compound & symmetry & system & method & calculated band gap [eV] \\
\hline
tetragonal ordered Nb0.375Ta0.625 & P4/mmm, no. 123 & - & DFT-LDA & 0.00 \\
monoclinic Na2ScTiO4 & P2/m, no. 10 & - & optB88-vdW & 0.00 \\
ScFeO3 & R-3c & - & PBEsol+SOC & 0.00 \\
tetragonal CsLi2Cl3 & P-4m2, no. 115 & - & r2SCAN+SOC & 6.16 \\
tetragonal Ti2VSi2 & P4/mbm, no. 127 & cell parameters taken from Hf2VSi2 & GGA-PBEsol & 0.00 \\
tetragonal KRbCu2C4 & P4/mmm, no. 123 & - & DFT-LDA & 1.81 \\
trigonal Ca2MnI6 & P-31m, no. 162 & - & evGW0@r2SCAN & 5.06 \\
RhIn3 & Cmcm & at 4 GPa & GGA-PBEsol & 0.00 \\